P2Pb2Se6Sn [P3]
functional: MS2
remark: doubtful: it includes the strain energy of another functional's geometry
energy of mixing from Sn3P2Se6 and Pb3P2Se6 in the P-3 structure: 3.728 meV/atom